DFT results

| Crystal | Space group | System | measured | Method | Remark | Result |
|---|---|---|---|---|---|---|
| ordered ZnSe0.125Te0.875 | Pmm2, no. 25 | - | - | optB88-vdW+U | - | reciprocal of the direction-averaged inverse hole effective mass 0.223 m_e; median optical excitation energy 4.366 eV |
| Ta4N5 | I4/m, no. 87 | uniaxially strained by -4.5% along [100] | - | r²SCAN | - | electronic density of states near the Fermi level (within about 0.2 eV) 0.153 states/eV per atom; E(ε) − E(0) 40.89 meV/atom; applied uniaxial stress (σ > 0 for tension) -26.76 GPa |
| Y6AlN7 | I4/mmm, no. 139 | - | - | PET-OMat-S (machine-learned potential) | - | elastic stiffness coefficient c44 122.0 GPa; Poisson's ratio (Hill) 0.194; polycrystalline longitudinal sound velocity 7.440 km s⁻¹; transverse sound velocity v_t of the polycrystalline aggregate 4.585 km s⁻¹; Debye temperature from elastic constants 623.6 K |
| SmMnGe | P4/nmm, no. 129 | - | - | PET-OMat-S (machine-learned potential) | without LO-TO splitting | maximum zone-center phonon frequency (no LO-TO splitting) 233 cm^-1 |
| ordered Ba0.5Sr0.5Se0.75Te0.25 | Pmmm, no. 47 | -1% equibiaxial strain in (001) | - | HSE | - | computed band-gap energy 2.56 eV |
| CrSi2 | Fddd | +3.38% shear strain between [010] and [100] | unstrained CrSi2 (C40, P6222): band gap 0.35 eV (thermal gap, resistivity and Hall effect) | HSE | doubtful | computed band-gap energy 0.68 eV |
| HgMg2S2Se | P3m1, no. 156 | - | - | GGA-PBEsol | doubtful | total (electronic + ionic) dielectric constant 11.2 |
| VPt3S3Se5 | P3m1, no. 156 | - | - | rVV10 | without LO-TO splitting | maximum zone-center phonon frequency (no LO-TO splitting) 306 cm^-1 |
| CrMn3Ni2 | Amm2, no. 38 | +2.4% equibiaxial strain in (001) | - | r2SCAN+rVV10 | - | volume 10.7 Å³/atom |
| Nb4W2RhCu | R-3m, no. 166 | - | - | r²SCAN | - | crystallographic density D_x 11.55 g cm⁻³; mean NN distance 2.748 Å; unit-cell edge length a 4.515 Å; unit cell dimension c 22.12 Å; average of the 8 shortest interatomic distances from the Rh site 2.772 Å |
| NbAg2 | P6/mmm, no. 191 | - | - | HSE | - | B_0 142 GPa |
| V2Sn3Te10 | C2/m, no. 12 | - | - | r2SCAN+D3(BJ) | - | net magnetization 0.21 μ_B/atom |
| K2CdGeSe4 | I-4 | - | - | MS-B86bl | - | median optical excitation energy 5.478 eV |
| Hf4Ru2NiGa | R-3m, no. 166 | - | - | r²SCAN | - | formation energy from the elements -0.55 eV per atom |
| NiAgPd2Au2 | P3m1, no. 156 | - | - | MACE-MPA-0 (machine-learned potential) | without LO-TO splitting | maximum zone-center phonon frequency (no LO-TO splitting) 179 cm^-1 |
| Ti2CuAl | Pmmm, no. 47 | +1.5% equibiaxial strain in (001) | - | GGA-PBEsol | - | electronic density of states near the Fermi level (within about 0.2 eV) 0.848 states/eV per atom; E(ε) − E(0) 4.420 meV/atom; ⟨σ_∥⟩ (tension positive) 3.380 GPa |